GeTaCSn (space group Pmm2, no. 25)
functional: DFT (PBEsol)
calculated bandgap energy: 0.00 eV

ScGaBi2O6 (space group R3, no. 146), +0.8% uniaxial strain along [11-20]
functional: DFT (PBE)
ΔE vs. the undeformed cell: 0.265 meV/atom
axial stress under uniaxial loading (tensile positive): 0.947 GPa